* diamond-cubic Ge (Fd-3m), Mn on Ge's site, at the measured lattice, charge -2, spin 5/2, about Td symmetry, nucleus: Ge with 4 Ge at 2.44 to 2.45 Å, 8.0 Å from the atom with the most spin, mean of 12 alike: r²SCAN on HSE06 geometries (remark: the isotropic part lacks core polarization) ⁷³Ge isotropic HF parameter a -0.91 MHz, ⁷³Ge axial hyperfine parameter b (defined by A∥ = a + 2b) -0.04 MHz
* rutile germanium oxide (P4_2/mnm), cadmium atom occupying a germanium lattice site, charge 0, spin 1, about D2h symmetry, nucleus: Ge with 6 O at 1.87 to 1.89 Å, 3.46 Å from the atom with the most spin, mean of 4 alike: hybrid DFT (HSE06) (remark: the isotropic part lacks core polarization) ⁷³Ge isotropic HF parameter a 3.04 MHz, ⁷³Ge axial hyperfine parameter b (defined by A∥ = a + 2b) -0.08 MHz
* zinc-blende SiGe (F-43m), chromium atom occupying a silicon lattice site, an ordered alloy, charge 0, spin 1, about Td symmetry, nucleus: Ge with 3 Si at 2.39 Å and 1 Cr at 2.48 Å, 2.48 Å from the atom with the most spin, mean of 4 alike: r²SCAN on HSE06 geometries (remark: may be spin-contaminated; the isotropic part lacks core polarization) ⁷³Ge isotropic HF parameter a 30.0 MHz, ⁷³Ge axial hyperfine parameter b (defined by A∥ = a + 2b) 4.35 MHz